tetragonal SnHfSr₂O₆ (No. 87) by LDA (remark: doubtful) → hole effective mass (harmonic mean over directions) 2.529 mₑ
trigonal ordered W₀.₅Mo₀.₅Se₂ (No. 164), at a pressure of 1.5 GPa by GFN1-xTB (tight binding) → hole effective mass (harmonic mean over directions) 0.698 mₑ
monoclinic Al₄GaInN₆ (No. 8), -3% (010) biaxial strain by PBE → hole effective mass (harmonic mean over directions) 0.621 mₑ, strain energy per atom 23.53 meV per atom, mean in-plane stress (negative in compression) -10.64 GPa
R-Nb2O5 (C2/m) by PW91 → hole effective mass (harmonic mean over directions) 2.097 mₑ
MgCdZn2S4 (Pm) by PBE → hole effective mass (harmonic mean over directions) 0.485 mₑ
orthorhombic P₂Se₅ (No. 43) by PBEsol → hole effective mass (harmonic mean over directions) 0.833 mₑ
rhombohedral PbGeBr₂I₂ (No. 166) by LDA → hole effective mass (harmonic mean over directions) 0.656 mₑ
BaAl2HfO6 (I-42m) by PBEsol → hole effective mass (harmonic mean over directions) 0.969 mₑ
double perovskite NbYBa₂O₆, -2% (111) biaxial strain by rev-vdW-DF2 → hole effective mass (harmonic mean over directions) 1.331 mₑ, strain energy per atom 10.41 meV per atom, mean in-plane stress (negative in compression) -5.515 GPa
cubic ScCs₃Cl₆ (No. 225) by SCAN (remark: doubtful) → hole effective mass (harmonic mean over directions) 3.616 mₑ
rhombohedral ordered Mg₀.₂Zn₀.₈Se₀.₆Te₀.₄ (No. 160) by SCAN → hole effective mass (harmonic mean over directions) 0.274 mₑ
trigonal Mg₆S₃SeTe₂ (No. 156) by PBEsol → hole effective mass (harmonic mean over directions) 0.495 mₑ
tetragonal GeSi₂ (No. 119), -2% uniaxial deformation along [001] by PBE → hole effective mass (harmonic mean over directions) 0.190 mₑ
orthorhombic ordered Mg₀.₅Hg₀.₅Se₀.₅Te₀.₅ (No. 25), with the lattice vectors of MgMnSeTe by r2SCAN → hole effective mass (harmonic mean over directions) 0.238 mₑ
trigonal PdNa₂C₂ (No. 164), +1.2% (0001) biaxial strain by PBEsol (remark: doubtful) → hole effective mass (harmonic mean over directions) 0.731 mₑ
cubic SnCs₂Br₆ (No. 225), with the lattice vectors of Cs₂SnI₆ by PBE (remark: doubtful) → hole effective mass (harmonic mean over directions) 2.316 mₑ
Ba2BiNbO6 (Amm2) by PBE (remark: doubtful) → hole effective mass (harmonic mean over directions) 0.310 mₑ
rhombohedral Zr₃Si₃N₈ (No. 146), -1.5% (0001) biaxial strain by TPSS → hole effective mass (harmonic mean over directions) 1.486 mₑ
Sr2BiTaO6 (Pmm2) by PBE → hole effective mass (harmonic mean over directions) 1.176 mₑ
AgLiTaNbO6 (R3), +1% uniaxial strain along [0001] by PBE (remark: doubtful) → hole effective mass (harmonic mean over directions) 1.818 mₑ
rhombohedral ZrCs₂Br₃I₃ (No. 160), +3% (0001) biaxial strain by r2SCAN → hole effective mass (harmonic mean over directions) 0.984 mₑ, strain energy per atom 3.928 meV per atom, mean in-plane stress (negative in compression) 0.482 GPa
monoclinic AlIn₅P₄As₂ (No. 8) by PBEsol → hole effective mass (harmonic mean over directions) 0.103 mₑ
orthorhombic Zn₂CdTe₃ (No. 20), +0.75% (100) biaxial strain by r2SCAN → hole effective mass (harmonic mean over directions) 0.265 mₑ, strain energy per atom 0.517 meV per atom, mean in-plane stress (negative in compression) 0.408 GPa
orthorhombic ZrCuKS₃ (No. 63), +1% (100) biaxial strain by PBE (remark: doubtful) → hole effective mass (harmonic mean over directions) 0.553 mₑ